Computed values

Calculations on an O atom (neighbours Ga at 1.80 Å (which has 4 O), Zn at 1.94 Å (5 O), Zn at 1.96 Å (4 O)) in gallium zinc oxide (amorphous, 1 Ga per 1 Zn) (melt-quench model no. 2, without defects, 1 eV smearing, energy calibration from the experimental ZnO peak position) with r2SCAN with half a core hole (remark: such values missed their lab check; a learned potential made the glass) yield an onset of the O K-edge absorption (where the cross-section reaches 0.25 Mb) of 532.04 eV, a centroid of the O K-edge absorption (over 528 to 548 eV) of 539.12 eV, a peak energy of the O K-edge absorption (1st of 3 peaks) of 536.0 eV, a peak energy of the O K-edge absorption (2nd of 3 peaks) of 539.5 eV and a peak energy of the O K-edge absorption (3rd of 3 peaks) of 542.2 eV.
Calculations on an O atom (of a hydroxyl; neighbours Zn at 2.07 Å (which has 4 O), In at 2.16 Å (5 O), In at 2.20 Å (6 O); H at 0.966 Å; 0.97 Å from the defect) at interstitial H (charge +1; as a hydroxyl; nearest metals Zn at 2.5 Å, Zn at 2.6 Å, In at 2.6 Å, In at 2.6 Å and Zn at 2.8 Å) in indium zinc oxide (amorphous, 1 In per 2 Zn) (broadened by 1 eV, energy scale aligned to the experimental peak of ZnO) with r2SCAN with half a core hole (remark: such values missed their lab check; a learned potential made the glass) yield an onset of the O K-edge absorption (where the cross-section reaches 0.25 Mb) of 533.77 eV, a centroid of the O K-edge absorption (over 528 to 548 eV) of 540.10 eV, a peak energy of the O K-edge absorption (1st of 2 peaks) of 535.8 eV and a peak energy of the O K-edge absorption (2nd of 2 peaks) of 539.0 eV.